Task: estimate the MS1 result for Pt<sub>2</sub>Ti<sub>2</sub>S<sub>6</sub>TeSe (Cm).
Answer: average electron effective mass 0.58 m_e

Task: estimate the r2SCAN+D3(BJ)-ATM result for InLiNa<sub>2</sub>Br<sub>6</sub> (R3).
Answer: average electron effective mass 0.73 m_e

Q: What does r2SCAN give for KNa2P (R3m)?
A: The average electron effective mass is 0.14 m_e.

Q: What does r2SCAN give for In<sub>3</sub>P<sub>2</sub>Sb (I-4m2) (remark: doubtful: the gap is so narrow that the bands may be inverted)?
A: The average electron effective mass is 0.03 m_e.

Q: What does TASK give for Hg<sub>2</sub>MgCl<sub>6</sub> (C2/m)?
A: The average electron effective mass is 0.69 m_e.

Task: estimate the PBEsol result for Au<sub>2</sub>Cs<sub>3</sub>I (P4/mmm).
Answer: average electron effective mass 0.34 m_e

Task: estimate the optB88-vdW result for CsCN (cesium cyanide) (Pmmn).
Answer: average electron effective mass 0.74 m_e

Task: estimate the r2SCAN result for Cs2SrPb2Se4 (C2/m).
Answer: average electron effective mass 0.39 m_e

Q: What does r2SCAN+D3(BJ) give for GaTlSSe (P6<sub>3</sub>mc)?
A: The average electron effective mass is 0.11 m_e.

Task: estimate the r2SCAN result for NaICl<sub>2</sub> (P6<sub>3</sub>/mmc).
Answer: average electron effective mass 0.61 m_e

Q: What does HSE06 give for BaGeF<sub>6</sub> (barium hexafluorogermanate) (R-3)?
A: The average electron effective mass is 0.60 m_e.

Q: What does PBEsol give for Au<sub>3</sub>SiF<sub>7</sub> (Cm) (remark: doubtful)?
A: The average electron effective mass is 1.52 m_e.